Task: estimate the HSE06 result for Ca<sub>2</sub>InCuP<sub>2</sub> (space group P-6m2, #187) (in the unit cell of Ca<sub>2</sub>AuCuP<sub>2</sub>).
Answer: lowest optical phonon at the zone centre (negative if imaginary) -147.8 cm⁻¹

Task: estimate the HSE06 result for CuIn<sub>2</sub>SnBi (space group P3m1, #156) (in the unit cell of AuIn<sub>2</sub>SnBi).
Answer: lowest optical phonon at the zone centre (negative if imaginary) 31.36 cm⁻¹

Task: estimate the rVV10 result for ordered Hf<sub>0.25</sub>Zr<sub>0.75</sub>Br<sub>2</sub> (space group R3m, #160).
Answer: lowest optical phonon at the zone centre (negative if imaginary) 88.13 cm⁻¹

Q: What does r²SCAN give for In<sub>4</sub>BiSb<sub>3</sub> (space group I4mm, #107) (P = 0.5 GPa)?
A: The lowest optical phonon at the zone centre (negative if imaginary) is 33.63 cm⁻¹.

Task: estimate the PBEsol result for ZrPd2O6 (space group P-31m) (+0.5% uniaxial strain along [1-100]).
Answer: lowest optical phonon at the zone centre (negative if imaginary) 192.8 cm⁻¹

Task: estimate the rVV10 result for Hf2ZrSSe5 (space group Cm) (-2% biaxial strain in the (001) plane).
Answer: lowest optical phonon at the zone centre (negative if imaginary) 53.07 cm⁻¹

Task: estimate the PBEsol result for Cd<sub>4</sub>Co (space group I4/m, #87) (+2.25% (001) biaxial strain).
Answer: lowest optical phonon at the zone centre (negative if imaginary) 38.21 cm⁻¹

Q: What does r²SCAN give for Sr2HfSe4 (space group Pbam)?
A: The lowest optical phonon at the zone centre (negative if imaginary) is 12.72 cm⁻¹, the mean lattice thermal conductivity at 300 K is 1.447 W/(m K) and the mean lattice thermal conductivity at 300 K with a single isotope of each element is 1.455 W/(m K).

Q: What does PBEsol give for TiPd<sub>3</sub>Zn<sub>2</sub> (space group P4/mmm, #123)?
A: The lowest optical phonon at the zone centre (negative if imaginary) is 85.10 cm⁻¹.

Q: What does PET-OMat-S+D3(BJ) (machine-learned potential) give for SiF<sub>4</sub> (space group I-43m, #217)?
A: The lowest optical phonon at the zone centre (negative if imaginary) is 104.7 cm⁻¹.

Task: estimate the PBEsol result for La<sub>2</sub>Mn<sub>2</sub>O<sub>3</sub>Te<sub>2</sub> (space group I4/mmm, #139) (in the unit cell of La<sub>2</sub>Mn<sub>2</sub>O<sub>3</sub>Se<sub>2</sub>).
Answer: lowest optical phonon at the zone centre (negative if imaginary) 80.66 cm⁻¹

Task: estimate the WC result for RbTcF6 (space group Fm-3m) (+1% biaxial strain in the (110) plane).
Answer: lowest optical phonon at the zone centre (negative if imaginary) -33.66 cm⁻¹

Q: What does PBEsol give for CdInAlSe<sub>3</sub>Te (space group P1, #1) (uniaxially strained by +3.6% along [100], zero transverse strain)?
A: The lowest optical phonon at the zone centre (negative if imaginary) is 53.69 cm⁻¹.

Task: estimate the PET-MAD-S 1.6 (machine-learned potential) result for Li2TlAsS4 (space group I-42m).
Answer: lowest optical phonon at the zone centre (negative if imaginary) 49.74 cm⁻¹

Task: estimate the PET-MAD-S 1.6 (machine-learned potential) result for C40 VSi2 (space group P6222).
Answer: lowest optical phonon at the zone centre (negative if imaginary) 176.9 cm⁻¹

Task: estimate the PBEsol result for V<sub>4</sub>Cr<sub>2</sub>N<sub>3</sub> (space group C2, #5).
Answer: lowest optical phonon at the zone centre (negative if imaginary) 179.2 cm⁻¹

Task: estimate the PET-MAD-S 1.6 (machine-learned potential) result for Ti5Cu (space group Cmmm).
Answer: lowest optical phonon at the zone centre (negative if imaginary) 121.3 cm⁻¹

Q: What does PBEsol give for YCuNiGe<sub>2</sub> (space group I-4m2, #119)?
A: The lowest optical phonon at the zone centre (negative if imaginary) is 72.83 cm⁻¹, the resistivity from phonons at 300 K (in the basal plane) is 16.23 μΩ cm, the resistivity from phonons at 300 K (along c) is 8.588 μΩ cm, the electron-phonon coupling constant λ is 0.300 and the electrons' mean free path at 300 K is 9.921 nm.

Q: What does HISS give for Ga<sub>2</sub>C (space group P6<sub>3</sub>/mmc, #194)?
A: The lowest optical phonon at the zone centre (negative if imaginary) is 75.53 cm⁻¹.

Task: estimate the PBEsol result for phi-AgIn2 (space group I4/mcm) (at 1 GPa).
Answer: lowest optical phonon at the zone centre (negative if imaginary) 52.95 cm⁻¹

Task: estimate the PBEsol result for ZrAu<sub>2</sub>Ga (space group I4/mmm, #139).
Answer: lowest optical phonon at the zone centre (negative if imaginary) 83.71 cm⁻¹

Task: estimate the PET-OMAD-S (machine-learned potential) result for Pd<sub>4</sub>Se (space group P-42<sub>1</sub>c, #114) (uniaxially strained by +2.4% along [001]).
Answer: lowest optical phonon at the zone centre (negative if imaginary) 58.54 cm⁻¹

Q: What does PBEsol give for FeRh (space group Pmma, #51) (remark: not the ground state)?
A: The lowest optical phonon at the zone centre (negative if imaginary) is 111.8 cm⁻¹.

Task: estimate the PBEsol result for TiTaWPt (space group F-43m, #216).
Answer: lowest optical phonon at the zone centre (negative if imaginary) 140.4 cm⁻¹, electron-phonon coupling constant λ 0.565 and electrons' mean free path at 300 K 3.396 nm